Calculated properties

Compound & Case & Functional & Remark & Result \\
\hline
TiN(100) (clean surface) & reaction [C5H8N]* + Ru(tmm)(CO)3 → [C5H8N]Ru(tmm)(CO)2* + CO (Ru(tmm)(CO)3 = tricarbonyl(trimethylenemethane)ruthenium) at a full inhibitor layer of pentanenitrile (bound by BuCN → C5H8N* + ½ H2; 2.8 per nm²), 1.78 nm² cell & r2SCAN+rVV10 & - & reacting Ru-N distance at the transition state 2.95 Å; reacting Ru-C distance at the transition state 2.79 Å \\
adsorbate-free amorphous HfO$_{2}$ & reaction [C2H6N]* + Ru(EtCp)2 → EtCp* + [C2H6N]Ru(EtCp) (Ru(EtCp)2 = bis(ethylcyclopentadienyl)ruthenium) at a full inhibitor layer of (dimethylamino)trimethylsilane (bound by SiMe3(NMe2) → SiC3H9* + C2H6N*; 0.8 per nm²), 1.19 nm² cell & r2SCAN+rVV10 & an unconfirmed saddle; one patch of a glass that a learned potential made & reacting Ru-N distance at the transition state 2.19 Å; reacting C-Hf distance at the transition state 3.76 Å; shortest reacting Ru–C distance at the TS (of 5) 2.13 Å; longest of the 5 reacting Ru–C distances at the transition state 2.64 Å; reacting N-Hf distance at the transition state 2.23 Å \\
bare copper(111) & reaction [C3H3N2]* + Ru(tmm)(CO)3 → [C3H3N2]Ru(tmm)(CO)2* + CO (Ru(tmm)(CO)3 = tricarbonyl(trimethylenemethane)ruthenium) at a full inhibitor layer of imidazole (bound by imidazole → C3H3N2* + ½ H2; 6.1 per nm²), less one molecule per cell,, 1.48 nm² cell & r2SCAN+rVV10 & a spectator ligand has slipped on or left its metal; an unconfirmed saddle & reacting Ru-N distance at the transition state 2.17 Å; reacting Ru-C distance at the transition state 2.80 Å \\